r2SCAN+rVV10 run on RbGdSe2 [R-3m, No. 166] finished: lattice vibrational free energy at 50 K = 20 meV/atom, lattice vibrational free energy at 100 K = 13 meV/atom, lattice vibrational free energy at 200 K = -14 meV/atom, lattice vibrational free energy at 298 K = -53 meV/atom, lattice vibrational free energy at 600 K = -216 meV/atom, lattice vibrational free energy at 1000 K = -492 meV/atom